Q: What does PBE+D3(BJ) give for a two-dimensional (2D) nanosheet of Mo2S3Se in C2/m (2-layer-thick film)?
A: The E_vac − E_CBM is 4.40 eV.